| Compound | Symmetry | Case | Functional | Result |
|---|---|---|---|---|
| In4Ni3Pt | No. 146 | - | MACE-MPA-0 (machine-learned potential) | shear modulus (Hill average) 26.56 GPa; Young's modulus (Hill average) 73.47 GPa; elastic constant C11 142.2 GPa; elastic constant C12 84.96 GPa; elastic constant C13 92.62 GPa; elastic constant C33 120.2 GPa |
| ordered Si0.5Ge0.5 | No. 146 | - | PET-MAD-S 1.6 (machine-learned potential) | elastic constant C44 54.37 GPa; Poisson's ratio (Hill average) 0.195; Vickers hardness (empirical estimate) 8.117 GPa; longitudinal speed of sound in a polycrystal 5.738 km/s; transverse speed of sound in a polycrystal 3.533 km/s; elastic Debye temperature 431.8 K |
| ordered Ta0.5Nb0.5As0.5P0.5 | No. 44 | under an applied pressure of 7.5 GPa | DFT (LDA) | density of states within about 0.2 eV of the Fermi level 0.152 states/eV per atom |
| MgPbSSe | R3m | -0.8% biaxial strain in the (11-20) plane | DFT-PBE | strain normal to the (11-20) plane 0.691 % |